DFT results

Calculations on Ca₂MnTaO₆ (space group P2₁/c) with r²SCAN+U yield an effective mass of electrons of 0.69 m0. Calculations on SrRhZn₂ (space group R3̄m) with DFT (r2SCAN) yield a ρλ product along the least favorable axis of 54.0 ×10⁻¹⁶ Ω m². With DFT (r2SCAN), we obtain for Rh2Zn5 (space group Pbam) a Rh 4d contribution to N(EF) in states per eV per Rh atom of 0.45 and a Zn 3d contribution to N(EF) in states per eV per Zn atom of 0.007. With DFT (r2SCAN), we obtain for NiRh5S8 (space group F-43m) a ⟨V_Bader⟩(Ni) of 13.1 Å^3, a ⟨V_Bader⟩(Rh) of 14.6 Å^3 and a ⟨V_Bader⟩(S) of 18.1 Å^3.